r2SCAN+rVV10 run on MeNH2 adsorbed on Ir(111), with a quarter layer of O in fcc hollows (2×2), adsorbed as the whole molecule, 0.98 per square nanometre finished: shortest bond from adsorbate N to surface Ir = 2.15 Å, d_min(H···O) for N-H···O hydrogen bonds donated by the adsorbate = 2.29 Å, largest C-N bond length change upon adsorption = 0.016 Å, largest N-H bond length change upon adsorption = 0.007 Å, largest C-H bond length change upon adsorption = -0.006 Å